Simulation summary

Crystal; Space group; Case; Theory; Remark; Result
the reaction cyclo[CH(CH2CH3)CH2CH2CH2CH2CH2]* → cyclo[C(CH2CH3)CH2CH2CH2CH2CH2]* + H* on Mo(321); -; -; rev-vdW-DF2; this method missed its lab check; "transition-state energy relative to the adsorbed reactant 0.75 eV; TS energy vs. gas-phase reactant -0.20 eV"
amorphous In-Ga-Zn-O (In:Ga:Zn = 10:1:1); -; "O atom (bonded to 3 In; 2.95 Å from the defect) at an O vacancy holding one H (charge -1; as H on metal; the missing O was bonded to 2 In and 1 Ga; nearest metals Ga at 2.0 Å, In at 2.7 Å, In at 3.0 Å, In at 3.1 Å and In at 3.4 Å)"; DFT-r2SCAN; "such values missed their lab check; a learned potential made the glass; it may ionize in a larger cell; metals trap two of the electrons, and in HSE06 such forms are almost never as stable as charge +1; includes a lasting rearrangement of the glass"; "C_Q (e²qQ/h) of ¹⁷O 6.41 MHz; asymmetry parameter η of the electric field gradient tensor 0.24"
indium gallium zinc oxide; No. 160; substitutional boron impurity at the zinc site, ordered host, 1×10²⁰ defects per cm³ in charge state +1, excluding free-carrier scattering; r²SCAN + T-matrix and Boltzmann transport; "this method missed its lab check on dopants that give free carriers; the defect's scattering is probably a little low; the real, disordered material conducts heat much less well"; "average phonon-defect scattering rate at 0.5 THz 0.025 ns⁻¹; average phonon-defect scattering rate at 1 THz 0.47 ns⁻¹; average phonon-defect scattering rate at 1.5 THz 3.6 ns⁻¹; average phonon-defect scattering rate at 2 THz 33 ns⁻¹; average phonon-defect scattering rate at 3 THz 77 ns⁻¹; average phonon-defect scattering rate at 4 THz 100 ns⁻¹"
monoclinic ZrO2, space group P21/c, with Si substituted on 6.25% of the cation sublattice; -; polar-phase (001) in-plane lattice, ε∥ = +3%, this phase in its lowest-energy epitaxial orientation, single quasirandom Zr30Si2O64 supercell; r²SCAN+rVV10; -; "crystal density 5.535 g/cm³; effective frequency of the polar phonons 346 1/cm"